## m-zirconium oxide, Cl–La complex (Cl_{O}–La_{Zr}), charge 0, on the O site with 3 Zr at 2.05 to 2.16 Å, atom: Zr with 6 O at 2.05 to 2.30 Å and 1 Cl at 2.46 Å, 2.5 Å from the defect
PBEsol ΔSCF on r2SCAN geometries results
remark: such values missed their lab check, which had only other elements
Zr 3d XPS chemical shift relative to the defect-free host: 0.00 eV